{"compound": "PtPd5As", "space_group": "P4/mmm, no. 123", "method": "r2SCAN meta-GGA", "maximum ρλ over the transport axes [×10⁻¹⁶ Ω m²]": 12.7}
{"compound": "Nb3B2As", "space_group": "P63/mmc", "method": "r2SCAN meta-GGA", "maximum ρλ over the transport axes [×10⁻¹⁶ Ω m²]": 42.3}
{"compound": "PrAgSn", "space_group": "P63mc", "method": "r2SCAN meta-GGA", "maximum ρλ over the transport axes [×10⁻¹⁶ Ω m²]": 168}
{"compound": "PdRh3Mg4", "space_group": "I4/mmm, no. 139", "method": "r2SCAN meta-GGA", "maximum ρλ over the transport axes [×10⁻¹⁶ Ω m²]": 10.9}
{"compound": "La6In5Ge", "space_group": "Cmmm", "method": "r2SCAN meta-GGA", "maximum ρλ over the transport axes [×10⁻¹⁶ Ω m²]": 32.1}
{"compound": "Hf2CrB2", "space_group": "P4/mbm", "method": "r2SCAN meta-GGA", "maximum ρλ over the transport axes [×10⁻¹⁶ Ω m²]": 44.6}
{"compound": "La2ScGa2", "space_group": "C2/m", "method": "r2SCAN meta-GGA", "maximum ρλ over the transport axes [×10⁻¹⁶ Ω m²]": 64.6, "transport spin polarization [%]": 14}
{"compound": "HgPd4LiP", "space_group": "P4/mmm, no. 123", "method": "r2SCAN meta-GGA", "maximum ρλ over the transport axes [×10⁻¹⁶ Ω m²]": 24.3}